{"formula": "orthorhombic Ba2CuF6", "sg": "No. 64", "case": "neutral F vacancy (VF) (5-fold site), 36-atom cell", "xc": "r2SCAN0", "remark": "doubtful", "theoretical widest gap in the density of states around EF [eV]": 2.690}
{"formula": "monoclinic Mg7O8Zn", "sg": "No. 8", "xc": "B1WC", "theoretical widest gap in the density of states around EF [eV]": 4.345, "theoretical energy separation between the highest filled and lowest empty states [eV]": 4.345}
{"formula": "kyanite (Al2SiO5)", "sg": "P-1", "case": "Pt substituting for Al (site 4 of 4), 1 in 8", "xc": "PBE0", "theoretical widest gap in the density of states around EF [eV]": 3.251, "theoretical energy separation between the highest filled and lowest empty states [eV]": 3.251, "net μ_spin per cell [μB]": 1, "maximum spin magnetic moment on a single atom [μB]": 0.593, "experimental value": "undoped Al2SiO5 (kyanite, P-1): band gap = 9.4 eV (300 K, normal-incidence specular reflectance)"}
{"formula": "Zn2SeTe", "sg": "P3m1", "xc": "PBEsol", "theoretical widest gap in the density of states around EF [eV]": 0.471, "theoretical energy separation between the highest filled and lowest empty states [eV]": 0.471, "experimental value": "ZnSe0.5Te0.5 (alloy, F-43m): band gap = 2.3 eV"}